Calculated properties

## Ca₂O₄V (I4/mmm)
DFT-LDA results
density of states within about 0.2 eV of the Fermi level: 0.329 states/eV per atom
spin polarisation near the Fermi level: 71.75 %
largest spin moment on one atom: 0.526 μB

## Al₄AuCu (I422)
DFT (r2SCAN) results
remark: doubtful
density of states within about 0.2 eV of the Fermi level: 0.336 states/eV per atom

## CoGeMn₂ (F-43m), -3% biaxial strain in the (001) plane
PBEsol+SOC results
remark: doubtful
density of states within about 0.2 eV of the Fermi level: 0.812 states/eV per atom
largest spin moment on one atom: 3.099 μB
largest orbital moment on one atom, in size: 0.055 μB

## F₆IrSn (R-3)
DFT-LDA results
density of states within about 0.2 eV of the Fermi level: 0.825 states/eV per atom